| formula | system | method | remark | log10 of the rate constant (s⁻¹) for reaction from the adsorbed state at 100 °C | log10 of the rate constant (s⁻¹) for reaction from the adsorbed state at 200 °C | log10 of the rate constant (s⁻¹) for reaction from the adsorbed state at 300 °C | log10 of the rate constant (s⁻¹) for reaction from the adsorbed state at 400 °C |
|---|---|---|---|---|---|---|---|
| (101)-oriented alpha-cristobalite SiO₂ with a silanol number of 4.9 OH/nm2 (all single silanols) | reaction O-InMe2* + MeNH2 → O-InMe(NHMe)* + CH4 (co-reactant's ligand exchange; following O-H* + InMe3 → O-InMe2* + CH4; the grafted In is bonded to one O and one OH of the surface), periodic cell with a 1.63 nm² cross section | transition-state theory on HSE06-D3(BJ)//r2SCAN+rVV10 with a CCSD(T) cluster correction | r2SCAN+rVV10 missed its lab check on barriers | -4.9 | -1.3 | 1.1 | 2.8 |